Calculated properties

Task: estimate the r2SCAN+D4 result for CH<sub>4</sub>N<sub>2</sub>S (thiourea) (P2<sub>1</sub>/c) (8 GPa).
Answer: CBM effective mass 0.90 mₑ